First-principles data

PW91 gives O-site F (F_O) (site 2 of 2) in Mg2TiGeO6 (R3) (1 out of 24) (remark: doubtful: it includes the strain energy of another functional's geometry) a substitution energy of 0.2 eV. DFT-PBE predicts that Ga-site Zn (Zn_Ga) in CaGaGeH (P3m1) (1 out of 9) has a lattice constant a of 4.160 Å, a lattice constant c of 4.805 Å, a mean distance from the doped site to its nearest neighbour of 1.751 Å and a change in volume per atom of -0.337 %. DFT (r2SCAN) predicts that the (0001) GaInO3 surface (R-3) (14.1 Å thick) has an ionization energy of 6.2 eV. DFT-PBE gives the neutral B vacancy (V_B) (site 3 of 3) in MgAl3B8 (Pmmm) (48 atoms/cell) a density of states within about 0.4 eV of the Fermi level of 0.161 states/eV per atom. DFT (LDA) gives S-site Cl (Cl_S) in nickel subsulfide (R32) (doped with 25% chlorine and biaxially strained by -3% in the (0001) plane) a density of states within about 0.4 eV of the Fermi level of 0.546 states/eV per atom. DFT-PBEsol gives the (111) beta-cobalt surface (22.0 Å thick) a mean distance to the nearest neighbour of 2.426 Å, a distance between the film's outermost nuclei of 19.92 Å and a shortest distance between two atoms of 2.398 Å. PBE+D3(BJ) gives the (10-10) silicon carbide surface (P63/mmc) (5.0 Å thick) (remark: doubtful: it includes the strain energy of another functional's geometry) a surface energy of 3.3 J/m². When SiC (hexagonal, P63mc) is measured, the mean surface energy is 3 J/m². PET-MAD-S 1.6 (machine-learned potential) gives a neutral Hf-on-In antisite in Hf2InC MAX phase (P63/mmc) (32-atom cell, from the pure elements) a formation energy of 1.5 eV.